bare Ru(0001) surface, C atom (bonded to 3 H and Hf, and to 3 Ru of the surface) of intact adsorbed HfCp2Me2, at a coverage of 0.99/nm²
functional: r²SCAN on r²SCAN+rVV10 geometries
remark: partly dissociated, with a bond stretched by over 18%
net Bader charge of the carbon atom in the ground state: -0.43 e
Bader charge of C with the core hole (hole charge included): -1.13 e
ΔN_Bader of the adsorbate (core-hole state minus ground state, overestimates charge transfer): 0.82

(101) surface of α-cristobalite SiO2 bearing 2.4 trimethylsiloxy and 2.4 OH groups per square nanometer, C atom (in a molecule with no bond to the surface; bonded to 2 H and 2 C; one of 2 alike) of intact adsorbed butanal, at a coverage of 0.61/nm²
functional: r²SCAN on r²SCAN+rVV10 geometries
remark: one of several forms of this termination; at best metastable, as a reacted form is lower
net Bader charge of the carbon atom in the ground state: 0.03 e
Bader charge of C with the core hole (hole charge included): -1.07 e
ΔN_Bader of the adsorbate (core-hole state minus ground state, overestimates charge transfer): 0.08
spread of the C 1s initial-state shifts across like atoms (highest minus lowest): 0.14 eV

amorphous HfO2 with 6.7 F atoms/nm², C atom (bonded to 3 H and C; one of 2 alike) of intact adsorbed iPrOH, at a coverage of 0.84/nm²
functional: r²SCAN on r²SCAN+rVV10 geometries
remark: one small patch, and a learned potential made the glass; the surface is metastable, as it has a lower form; a bond of the surface opens
net Bader charge of the carbon atom in the ground state: 0.00 e
Bader charge of C with the core hole (hole charge included): -1.11 e
ΔN_Bader of the adsorbate (core-hole state minus ground state, overestimates charge transfer): 0.07

4H-SiC (P63mc), F on C's site next to a vacancy of Si, 4H polytype, charge -3, on the Si site with 4 C at 1.88 to 1.89 Å and the C site with 4 Si at 1.88 to 1.90 Å, atom: C with 3 Si at 1.77 Å, 2.1 Å from the defect
functional: r²SCAN
net Bader charge on C in the ground state: -2.63 e
shift in the QTAIM atomic charge of C from its value in the defect-free crystal: 0.10 e